DFT results

formula, symmetry, functional, shear modulus [GPa], Young's modulus [GPa], Poisson ratio, density [g/cm³], hydrostatic bulk modulus [GPa], universal anisotropy index
CaMgPtSn, No. 38, r²SCAN, 35.1, 89.6, 0.28, 7.02, 66.4, 0.56